{"formula": "TaNb2Ru3Ni3Cu3", "sg": "P-1", "xc": "N12", "density of states within about 0.4 eV of the Fermi energy [states/eV per atom]": 0.395}